Simulation summary

Compound	Space group	System	Method	Remark	Total energy with respect to the R3-ordered phase [meV atom⁻¹]
Li2SiWO6	R-3	R-3 order with 100% unlike pairs	PBEsol0	doubtful: it includes the strain energy of another functional's geometry	4.187
Mo3IrPtAl3	P3	P3 order with 58% unlike pairs	HSE	doubtful: it includes the strain energy of another functional's geometry	-7.737
ZrTiSnS6	R-3	R-3 order with 100% unlike pairs	DFT-LDA	doubtful: it includes the strain energy of another functional's geometry	-0.020